{"formula": "Sc3Pd2Al3Si", "sg": "P-62m, No. 189", "xc": "PBEsol", "lowest zone-center optical phonon frequency (negative if imaginary) [1/cm]": 108.9}
{"formula": "InAlP2", "sg": "R3m, No. 160", "xc": "HSE06", "lowest zone-center optical phonon frequency (negative if imaginary) [1/cm]": 50.66}